Calculated properties

| Compound | Space group | System | Theory | Remark | Result |
|---|---|---|---|---|---|
| orthorhombic Cu1 S4 Sb1 Sn1 | Imma, #74 | neutral interstitial H, 28-atom cell | DFT-r2SCAN | - | density of electronic states g(E) within roughly 0.4 eV on either side of the Fermi level 0.185 states/eV per atom |
| tetragonal Al4 Mo11 Nb1 | I-42m, #121 | - | DFT-HSE06 | - | density of electronic states g(E) within roughly 0.4 eV on either side of the Fermi level 0.325 states/eV per atom |
| tetragonal Bi1 O1 Sc2 | P4/nmm, #129 | neutral O vacancy, 32-atom cell | DFT-HSE06 | - | density of electronic states g(E) within roughly 0.4 eV on either side of the Fermi level 0.378 states/eV per atom |
| orthorhombic Au2 Nb2 Rh1 | Immm, #71 | neutral Rh vacancy, 35-atom cell | DFT-PBEsol | - | density of electronic states g(E) within roughly 0.4 eV on either side of the Fermi level 0.794 states/eV per atom |
| monoclinic Ba2 Mg1 Sr8 | C2/m, #12 | - | DFT-HSE06 | - | density of electronic states g(E) within roughly 0.4 eV on either side of the Fermi level 1.175 states/eV per atom |
| tetragonal Mg1 Pd9 Ta2 | P4/mmm, #123 | Sc replacing Ta, 1 in 8 | DFT-r2SCAN | doubtful | density of electronic states g(E) within roughly 0.4 eV on either side of the Fermi level 0.171 states/eV per atom |
| monoclinic Mo3 Se8 Ta1 | Pm, #6 | - | DFT-r2SCAN | - | density of electronic states g(E) within roughly 0.4 eV on either side of the Fermi level 0.305 states/eV per atom |
| hexagonal As3 Sr5 | P6_3/mcm, #193 | - | r2SCAN+SOC | - | density of electronic states g(E) within roughly 0.4 eV on either side of the Fermi level 0.246 states/eV per atom |
| hexagonal In1 Ni3 | P6_3/mmc, #194 | Au replacing Ni, 1 in 18 | DFT-HSE06 | doubtful: the cells may differ in a second way, such as a distortion that only some of them made, so their differences needn't come from the stated change | density of electronic states g(E) within roughly 0.4 eV on either side of the Fermi level 0.278 states/eV per atom; spin polarization ratio near the Fermi energy -14.14 %; total spin moment per cell 10.87 μB; largest local magnetic moment (spin contribution) 0.899 μB |
| TaSi3C4 | Amm2 | - | GFN1-xTB (tight binding) | - | density of electronic states g(E) within roughly 0.4 eV on either side of the Fermi level 0.350 states/eV per atom |
| CrIr5 | Amm2 | - | DFT (LDA) | - | density of electronic states g(E) within roughly 0.4 eV on either side of the Fermi level 0.931 states/eV per atom |
| Cr5B6 | Cmmm | Fe substituting for Cr (site 2 of 3), 1 in 20 | MGGAC | doubtful | density of electronic states g(E) within roughly 0.4 eV on either side of the Fermi level 0.520 states/eV per atom; spin polarization ratio near the Fermi energy 9.39 %; total spin moment per cell 11.8 μB; largest local magnetic moment (spin contribution) 2.363 μB |